1. rhombohedral perovskite AlLaO3, Hf_{Al}–V_{La} center, charge -2, atom: Hf with 6 O at 1.97 to 2.07 Å, part of the defect: HSE06 ΔSCF on r2SCAN geometries (remark: such values missed their lab check, which had only other elements; the frozen core may make Hf's shifts 10 to 20% too large) Hf 4f core-level binding energy shift relative to substitutional Hf on the Al site in charge state +1 -0.36 eV